First-principles data

HSE predicts that a neutral Rh vacancy in Mg3RhAg [Cmcm] (30-atom cell) has a DOS near E$_F$ (about ±0.4 eV) of 0.316 states/eV per atom. LDA predicts that a neutral Ca-on-Sr antisite (site 1 of 2) in Sr3Ca4Zn [P4/mmm] (32-atom cell) has a DOS near E$_F$ (about ±0.4 eV) of 1.136 states/eV per atom. HSE gives Cd substituting for Al (site 1 of 5) in MgLa2Al7 [P-4m2] (1 in 28) a DOS near E$_F$ (about ±0.4 eV) of 0.384 states/eV per atom. OFR2 predicts that the neutral point defect Y$_{La}$ in Al$_2$YLa [#225] (32-atom supercell) has a DOS near E$_F$ (about ±0.4 eV) of 0.471 states/eV per atom. LAK gives Sn$_5$Se$_6$ [#12] a DOS near E$_F$ (about ±0.4 eV) of 0.361 states/eV per atom. r²SCAN gives the neutral point defect Mg$_{Au}$ (site 3 of 3) in Au$_4$MgSr$_2$Ge$_3$ [#115] (30-atom supercell) a DOS near E$_F$ (about ±0.4 eV) of 0.384 states/eV per atom. SG4 predicts that Sn$_2$ZrSe$_6$ [#163] has a DOS near E$_F$ (about ±0.4 eV) of 0.363 states/eV per atom. HSE predicts that the neutral point defect Va$_{Ru}$ in Ga$_3$RuZr$_2$ [#194] (36-atom supercell) has a DOS near E$_F$ (about ±0.4 eV) of 0.532 states/eV per atom.